Computed values

Within r2SCAN+rVV10, the reaction Ru(C6H6)(chd) → Ru(C6H6)* + chd (Ru(C6H6)(chd) = (benzene)(1,3-cyclohexadiene)ruthenium) on amorphous TiO2 surface with an OH density of 4.1 nm⁻² (lateral cell area: 1.46 nm²) (remark: this method missed its lab check on barriers; a higher saddle may lie on the way; a lower path may exist; its electronic state is in doubt; one patch of a glass that a learned potential made) is found to have an activation barrier (from the adsorbed state) of 1.14 eV and a transition-state energy (relative to the separated reactants) of 0.02 eV.

Within r2SCAN meta-GGA, an O atom (bonded to 3 In; 2.95 Å from the defect) at an O vacancy (charge +2; the missing O was bonded to 3 In; nearest metals In at 2.3 Å, In at 2.4 Å, In at 2.5 Å, In at 2.8 Å and Ga at 3.7 Å) in amorphous In-Ga oxide (In:Ga = 3:1) (remark: such values missed their lab check; a learned potential made the glass) is found to have a quadrupole coupling C_Q of ¹⁷O of 3.52 MHz and a field-gradient asymmetry η of 0.42.

Within transition-state theory with Eckart tunneling on PW6B95-D3(BJ)//ωB97X-D3(BJ), the gas-phase protolysis Ru(EtCp)(dmpd) + HCl → Ru(EtCp)Cl + Hdmpd (Hdmpd: 2,4-dimethyl-1,3-pentadiene, dmpd: 2,4-dimethylpentadienyl) (remark: the same calculation in ωB97M-V missed its lab check on rates) is found to have a log10 of the rate constant in cm³ molecule⁻¹ s⁻¹ (100 °C, high-pressure limit) of -19.9, a log10 of the rate constant in cm³ molecule⁻¹ s⁻¹ (200 °C, high-pressure limit) of -18.5, a log10 of the rate constant in cm³ molecule⁻¹ s⁻¹ (300 °C, high-pressure limit) of -17.7 and a log10 of the rate constant in cm³ molecule⁻¹ s⁻¹ (400 °C, high-pressure limit) of -17.0.

rocksalt-structured Al0.75Sc0.25N with substitutional Zr (12.5% of cation sites) and charge-compensating cation vacancies (4.17% of cation sites) (cell and ions relaxed to zero stress, single Al28Sc12Zr6N48 SQS cell) was studied in r2SCAN meta-GGA (remark: the same calculation in HSE06 missed its lab check), where its theoretical band gap (counting any defect levels) equals 0.87 eV.

pseudomorphic Ta/Rh(111) was studied in rev-vdW-DF2 (remark: the same calculation in r2SCAN+rVV10 missed its lab check on wetting), where its energy per atom to add monolayer 1 from the unstrained bulk metal (negative if it wets) equals 0.19 eV, its energy per atom to add monolayer 2 from the unstrained bulk metal equals 0.26 eV, its energy per atom to add monolayer 3 from the unstrained bulk metal equals 0.48 eV, its change in surface energy from the first monolayer, against the bulk metal equals 0.48 J/m², its binding energy per atom of the first monolayer against free atoms (positive if bound) equals 8.07 eV and its energy per atom to bury the first monolayer under the substrate's top layer equals -0.96 eV.

Within PBEsol with a finer k-mesh on r2SCAN+rVV10 geometries, a wurtzite AlN(0001) thin film sandwiched between VN(110) electrodes under short-circuit conditions (8 cation monolayers, single-domain state, abrupt contacts to rs-VN strained onto the film) (remark: the same calculation in r2SCAN+rVV10 missed its lab check; the electrode is strained by up to 7.3%; an electrode reconstructed; includes any change in the interface's bonding) is found to have a change in the electron barrier on polarization switching (pointing away from the electrode minus toward it) of 0.46 eV.

An O atom (bonded to 2 In and 2 Zn; 3.16 Å from the defect) at interstitial H (charge -1; as a hydroxyl; nearest metals Zn at 2.5 Å, In at 2.6 Å, In at 2.7 Å, Zn at 2.8 Å and In at 2.8 Å) in a-InZnO (In:Zn = 1:1) was studied in r2SCAN meta-GGA (remark: not checked against measurements; a learned potential made the glass; it may ionize in a larger cell; metals trap two of the electrons, and in HSE06 such forms are almost never as stable as charge +1; includes a lasting rearrangement of the glass; without the cell's charged background, about 0.2 eV higher per unit of positive charge; with the core hole its sign may differ), where its initial-state O 1s binding-energy shift (relative to its element's mean in the defect-free film) equals 0.11 eV and its initial-state O 1s binding-energy shift (relative to the same atom without the defect) equals -0.14 eV.

Within ωB97M(2)//PBE0-D3(BJ), the gas-phase reaction CH3N(CH3)CHCH2 → HN(CH3)2 + C2H2 (remark: not checked against measurements) is found to have a reaction enthalpy at 298 K of 161.8 kJ/mol.